Calculated properties

bare Si(001)-2×1 surface, reaction GeH4(g) → GeH3* + H* (dissociative adsorption) at the two atoms of one dimer (bare Ge and bare Ge), 2.36 nm² slab cell
functional: r2SCAN+rVV10
length of the new Ge-Ge bond in the product: 2.41 Å
length of the new H-Ge bond in the product: 1.54 Å